DFT results

| crystal | symmetry | case | theory | paramagnet's gap by DMFT [eV] | largest instantaneous local moment along one axis by DMFT [μB] |
|---|---|---|---|---|---|
| Fe2Si | P-3m1 | double counting: fixed, kelvin: 600 | r2SCAN+DMFT at 600 K with a fixed double counting, paramagnetic | 0.0 | 2.49 |